1. tetragonal WSi2 (I4/mmm), -3.6% uniaxial strain along [001], other dimensions held: GGA-PBE density of states within about 0.2 eV of the Fermi level 0.080 states/eV per atom, energy relative to the unstrained cell 34.01 meV/atom, uniaxial stress, positive in tension -22.68 GPa
2. CrPI (P-6m2): r2SCAN+rVV10 density of states within about 0.2 eV of the Fermi level 0.615 states/eV per atom, spin polarisation near the Fermi level 100 %, largest spin moment on one atom 3.728 μB
3. titanium niobium oxide (TiNbO4) (No. 119): SCAN density of states within about 0.2 eV of the Fermi level 0.448 states/eV per atom, spin polarisation near the Fermi level 72.61 %, largest spin moment on one atom 0.463 μB
4. vanadium(IV) sulfide (VS2), 2D slab: GGA-PBE (remark: doubtful) density of states within about 0.2 eV of the Fermi level 0.526 states/eV per atom, spin polarisation near the Fermi level -2.68 %, largest spin moment on one atom 0.517 μB
5. Mg-Ag-In compound Mg3Ag4In (No. 166), (0001) plane strained biaxially by -0.5%: GGA-PBEsol density of states within about 0.2 eV of the Fermi level 0.249 states/eV per atom, energy relative to the unstrained cell 0.538 meV/atom, mean in-plane stress, positive in tension -0.916 GPa
6. TiMoRu3Ir3 (P4mm), on the lattice of TiMoRu3Ni3: GGA-PBEsol density of states within about 0.2 eV of the Fermi level 0.694 states/eV per atom
7. lanthanum cobalt nickel selenide (La2CoNiSe6) (No. 148), shear strain of +1.5% between the [1-100] and [0001] directions: GGA-PBE density of states within about 0.2 eV of the Fermi level 0.591 states/eV per atom, spin polarisation near the Fermi level -13.16 %, largest spin moment on one atom 0.391 μB, energy relative to the unstrained cell 0.229 meV/atom, shear stress 0.228 GPa
8. zirconium tantalum silicide (ZrTaSi4) (No. 38): GGA-PBEsol density of states within about 0.2 eV of the Fermi level 0.447 states/eV per atom
9. C2Ge3 (No. 8), (001) biaxial strain, ε∥ = +1.5%, ε⊥ = 0: GFN1-xTB (tight binding) (remark: doubtful: it relaxed to a cell whose proportions differ from the given one's by over 8%) density of states within about 0.2 eV of the Fermi level 0.163 states/eV per atom, energy relative to the unstrained cell 4.173 meV/atom, mean in-plane stress, positive in tension 2.819 GPa
10. lanthanum zinc indium carbide (La6ZnInC2) (No. 123): LDA density of states within about 0.2 eV of the Fermi level 1.032 states/eV per atom
11. Ti3NbIrCu5 (Amm2), at 8 GPa: LAK density of states within about 0.2 eV of the Fermi level 0.443 states/eV per atom
12. AsLi2PPb (No. 99): MS2 density of states within about 0.2 eV of the Fermi level 0.398 states/eV per atom
13. Cu6GaGe (Pmm2), on the lattice of Cu6GaSn: GGA-PBEsol density of states within about 0.2 eV of the Fermi level 0.295 states/eV per atom
14. SnWS2Se2 (P2/m), at 2 GPa: rev-vdW-DF2 density of states within about 0.2 eV of the Fermi level 0.410 states/eV per atom
15. AlB3Sb4 (No. 187): LDA (remark: doubtful) density of states within about 0.2 eV of the Fermi level 0.083 states/eV per atom
16. ZrPt (Pm-3m): r²SCAN density of states within about 0.2 eV of the Fermi level 0.917 states/eV per atom
17. ordered Cs0.5Rb0.5 (No. 123), (001) plane strained biaxially by -1.2%: optB86b-vdW density of states within about 0.2 eV of the Fermi level 1.003 states/eV per atom, mean Fermi velocity 4.520 10⁵ m/s, energy relative to the unstrained cell 0.423 meV/atom, mean in-plane stress, positive in tension -0.043 GPa
18. hafnium tantalum selenide (HfTaSe4) (No. 10), (100) plane strained biaxially by -1.2%: GGA-PBE density of states within about 0.2 eV of the Fermi level 0.347 states/eV per atom
19. Co-Cu compound Co3Cu (No. 187): r²SCAN density of states within about 0.2 eV of the Fermi level 0.869 states/eV per atom, mean Fermi velocity 3.006 10⁵ m/s, spin polarisation near the Fermi level -69.79 %, largest spin moment on one atom 1.817 μB
20. strontium palladium arsenide (SrPd2As2) (No. 129): WC density of states within about 0.2 eV of the Fermi level 0.531 states/eV per atom
21. Fe3CoTe4 (P-4m2), -3% biaxial strain in the (001) plane: rev-vdW-DF2 density of states within about 0.2 eV of the Fermi level 0.986 states/eV per atom, spin polarisation near the Fermi level -13.06 %, largest spin moment on one atom 1.993 μB, energy relative to the unstrained cell 14.32 meV/atom, mean in-plane stress, positive in tension -3.064 GPa
22. rock-salt hafnium(IV) carbide (No. 225), (001) biaxial strain, ε∥ = -2.4%, ε⊥ = 0: LDA density of states within about 0.2 eV of the Fermi level 0.145 states/eV per atom
23. D022 VNi3 (I4/mmm), at 4 GPa: GGA-PBE density of states within about 0.2 eV of the Fermi level 0.682 states/eV per atom, mean Fermi velocity 2.679 10⁵ m/s, Drude plasma energy (mean over directions) 3.796 eV, Drude plasma energy (in the basal plane) 3.853 eV, Drude plasma energy (along c) 3.679 eV, resistivity times mean free path, ρλ (mean over directions) 11.88 10⁻¹⁶ Ω m²
24. titanium hydride (Ti4H5) (No. 111), (001) biaxial strain, ε∥ = +3%, ε⊥ = 0: SCAN density of states within about 0.2 eV of the Fermi level 0.561 states/eV per atom